DFT results

DFT-r2SCAN predicts that Cr23C6-type Mo2Co21B6 has a mean Bader basin volume (Mo) of 13.2 Å³, a mean Bader basin volume (Co) of 10.1 Å³ and a mean Bader basin volume (B) of 7.3 Å³.